compound & symmetry & functional & result \\
\hline
Co3Sn2Se2 (cobalt tin selenide) & R-3m, no. 166 & r2SCAN meta-GGA & nearest neighbours (Co–Se) 2.26 Å; nearest neighbours (Co–Sn) 2.71 Å \\
CsSSeU & R3m, no. 160 & r2SCAN+rVV10 & plasma frequency 0.81 eV; rms Fermi velocity 2.90 ×10⁵ m/s; resistivity times mean free path 246 ×10⁻¹⁶ Ω m²; lowest plasma frequency 0.28 eV; highest plasma frequency 0.97 eV; resistivity times mean free path along best axis 172 ×10⁻¹⁶ Ω m² \\
CeCuInS3 (cerium copper indium sulfide) & Cmcm, no. 63 & r2SCAN meta-GGA & electron mass (along a) 12 m_e; electron mass (along c) 32 m_e \\
Y2IrCu3Ge4 (yttrium iridium copper germanide) & P-4m2, no. 115 & r2SCAN meta-GGA & elastic constant (C11) 162 GPa; elastic constant (C12) 85.7 GPa; elastic constant (C13) 105 GPa; elastic constant (C33) 180 GPa; elastic constant (C44) 37.9 GPa; elastic constant (C66) 36.7 GPa \\
CeCsSTe & P-6m2, no. 187 & r2SCAN+rVV10 & formation energy -1.88 eV per atom \\
F3Na2O4SSb & Cmce, no. 64 & r2SCAN meta-GGA & hole mass (along c) 6.4 m_e; hole mass (along b) 7.9 m_e; hole mass (along a) 23 m_e \\
intermetallic In5GaBi2 & Pbam, no. 55 & r2SCAN+rVV10 & permittivity at 633 nm (ε1) -38; permittivity at 633 nm (ε2) 29 \\
FeCoIrGa & F-43m & r2SCAN meta-GGA & site moments (Fe) 3.20 μB; site moments (Co) 1.65 μB; site moments (Ir) 0.41 μB; site moments (Ga) -0.03 μB \\
intermetallic Cu2AuZnAl & P2_1/m, no. 11 & r2SCAN meta-GGA & states at Fermi level with spin-orbit coupling 0.30 per eV per atom \\
ScMg6Zr & P4/mmm & r2SCAN meta-GGA & formation energy -0.02 eV per atom \\
BaSr2CaPd & P4/mmm & r2SCAN meta-GGA & interband ε2 (0.5 eV) 39; interband ε2 (0.75 eV) 29; interband ε2 (1 eV) 21; interband ε2 (1.25 eV) 18; interband ε2 (1.5 eV) 13; interband ε2 (2 eV) 7.8 \\
C22H16CoN14S2 & P-1, no. 2 & r2SCAN+rVV10 shifted to the HSE06 gap & onset of direct absorption at 1 per μm 4.35 eV; theoretical onset above band gap 0.89 eV; onset of direct absorption at 10 per μm 4.56 eV; direct absorption at 589 nm 0.00 per μm; efficiency of an ideal solar cell 0.5 μm thick by direct absorption 0.1 % \\
AuCu3-type Bi3La & - & r2SCAN+rVV10 & states at Fermi level with spin-orbit coupling 0.65 per eV per atom \\
intermetallic Ba2Au6GaBi & C2/m, no. 12 & r2SCAN meta-GGA & theoretical band gap 0.00 eV \\
C16H12BrFO2S & P-1, no. 2 & r2SCAN+rVV10 & electrons per atom (filled shells, C 2p) 2.7; band centre from the valence band top (filled shells, C 2p) -4.88 eV; electrons per atom (filled shells, H 1s) 0.7; band centre from the valence band top (filled shells, H 1s) -5.46 eV; electrons per atom (filled shells, O 2p) 4.4; band centre from the valence band top (filled shells, O 2p) -4.06 eV \\
Ba4ZnIr2O10 & Cmc21 & HSE06 hybrid DFT & sizes of the largest moments within atomic spheres (Ir) 0.84 μB; sizes of the largest moments within atomic spheres (O) 0.27 μB \\
CaY2Se4 (calcium yttrium selenide) & Imma, no. 74 & r2SCAN+rVV10 & formation energy -2.22 eV per atom \\
intermetallic MgRh2Al & P4/mmm, no. 123 & r2SCAN meta-GGA & interband ε2 (3 eV) 9.7; interband ε2 (5 eV) 4.4 \\
Pd4SbP & Cmc21 & r2SCAN meta-GGA & permittivity at 633 nm (ε1) -4.2; permittivity at 633 nm (ε2) 22 \\
BiInO3 & Pna21 & r2SCAN shifted to the HSE06 gap + SOC & refractive index at 589 nm (along a) 2.43; refractive index at 589 nm (along b) 2.46; refractive index at 589 nm (along c) 2.36 \\
Cu3AuGe (copper gold germanide) & Cmcm, no. 63 & r2SCAN meta-GGA & volume 13.8 Å³ per atom \\
UAu2Al2 & P4/nmm & r2SCAN meta-GGA & plasma frequency 3.03 eV; rms Fermi velocity 3.33 ×10⁵ m/s; resistivity times mean free path 19.1 ×10⁻¹⁶ Ω m²; lowest plasma frequency 2.80 eV; highest plasma frequency 3.13 eV; resistivity times mean free path along best axis 18.0 ×10⁻¹⁶ Ω m² \\
intermetallic CoNi15 & P4/mmm, no. 123 & r2SCAN meta-GGA & volume 10.6 Å³ per atom \\
Sr2NiMoO6 (strontium nickel molybdenum oxide) & I4/m, no. 87 & r2SCAN+U & electron density of states mass 5.9 m_e; effective density of conduction states at 300 K 3.6e+20 per cm³; distance to the next conduction band of its spin 0.04 eV; hole mass 2.8 m_e; hole density of states mass 5.8 m_e; effective density of valence states at 300 K 3.5e+20 per cm³ \\
CuGeSnTe3 & P2_1/m, no. 11 & r2SCAN+rVV10 & mean Bader charge (Cu) 0.17 e; mean Bader charge (Sn) 0.67 e; mean Bader charge (Ge) 0.44 e; mean Bader charge (Te) -0.43 e \\
HfTiSb & P4/nmm & r2SCAN meta-GGA & magnetic moment 0.00 μB per atom \\
intermetallic MgWRh6 & P4/mmm, no. 123 & r2SCAN meta-GGA & mean interband ε2 from 800 to 2500 nm 57 \\
EuSn2Br6 & R-3m & r2SCAN+rVV10 & field gradient Vzz (Eu) 3.67 ×10²¹ V/m²; field gradient's asymmetry (Eu) 0.00; quadrupole coupling size (Eu) 80.2 MHz; highest NQR line (Eu) 24.1 MHz; field gradient Vzz (Sn) 1.82 ×10²¹ V/m²; field gradient's asymmetry (Sn) 0.00 \\
SrMgInSn2 & I-4m2 & r2SCAN meta-GGA & elastic constant (C11) 70.6 GPa; elastic constant (C12) 21.5 GPa; elastic constant (C13) 32.2 GPa; elastic constant (C33) 62.3 GPa; elastic constant (C44) 3.3 GPa; elastic constant (C66) 15.2 GPa \\
intermetallic Ba3Ag4Al2 & C2/m, no. 12 & r2SCAN meta-GGA & plasma frequency 2.60 eV; rms Fermi velocity 3.89 ×10⁵ m/s; resistivity times mean free path 31.2 ×10⁻¹⁶ Ω m²; lowest plasma frequency 2.02 eV; highest plasma frequency 2.91 eV; resistivity times mean free path along best axis 26.3 ×10⁻¹⁶ Ω m² \\
PdSe3Si & C2/m, no. 12 & r2SCAN+rVV10 & electron effective mass 0.44 electron masses \\
SrVHO2 & P4/mmm & r2SCAN + SOC & orbital moments (spins along c, V) -0.002 μB; orbital moments (spins along a, V) -0.032 μB \\